Calculated properties

According to hybrid DFT (HSE06), a pair made of a W-for-Mo substitution and a C-for-S substitution in 2H-MoS2 (2H structure with measured lattice constants, Cs-symmetric defect in charge state 0) has a C-W bond distance at the defect site of 2.015 angstrom.